Simulation summary

Within r²SCAN, BaY2Mg3 (P4/mmm) is found to have a bulk modulus of 30 GPa. Within r²SCAN, Ti5FeCo6 (Immm) is found to have a bulk modulus of 167 GPa. Within r²SCAN, Ba2Mg15Zn2 (R-3m) is found to have a bulk modulus of 33 GPa. ScCd3 (P63/mmc) was studied in r²SCAN, where its electrons per atom (filled shells, Sc 3d) equals 2.3, its band centre from the Fermi level (filled shells, Sc 3d) equals -1.38 eV, its electrons per atom (filled shells, Cd 4d) equals 10 and its band centre from the Fermi level (filled shells, Cd 4d) equals -9.20 eV. Within r²SCAN+U, Co3Mn3Ti2O16 (Cm) is found to have a computed band gap of 1.59 eV. Within r²SCAN, Li2AgRhCl6 (R3) is found to have a volume of 20.1 Å³/atom. Within HSE06, Cs3PbMn2Br9 (P-3m1) is found to have a computed band gap of 3.58 eV. Within r²SCAN, CaPdSn4 (P21/m) is found to have a volume of 25.0 Å³/atom. CrGe2Br6 (C2/m) was studied in HSE06, where its sizes of the largest moments within atomic spheres (Cr) equals 3.54 μB. TiTa2C2 (C2/c) was studied in r²SCAN, where its nearest neighbours (Ti–C) equals 2.11 Å and its nearest neighbours (Ta–C) equals 2.12 Å. NaHgReO4 (Cmcm) was studied in r²SCAN+rVV10, where its nearest neighbours (Re–O) equals 1.72 Å, its nearest neighbours (Na–O) equals 2.29 Å and its nearest neighbours (Hg–O) equals 3.12 Å. Within r²SCAN, Mg6PdAu (I4/mmm) is found to have a width of hyperbolic range of 0.00 eV and a mean interband ε2 from 800 to 2500 nm of 39.